Calculated properties

Task: estimate the vdW-DF3-opt2 result for SeTe$_3$V$_6$ in Amm2 (remark: doubtful: it includes the strain energy of another functional's geometry).
Answer: formation energy from the elements -0.28 eV/atom

Task: estimate the r2SCAN+rVV10 result for a 2D sheet of calcium iodide in R$\bar{3}$m (layer count 2).
Answer: valence band maximum below the vacuum level 7.06 eV